DFT results

At the MACE-MPA-0 (machine-learned potential) level, Ba2LaTi3O8 in P4/mmm shows an incompressibility of 140 GPa.